Within r²SCAN+rVV10, trigonal Pb2BaCs3Cl9 (P-3m1, no. 164) is found to have an average volume per atom of 38 A^3/atom.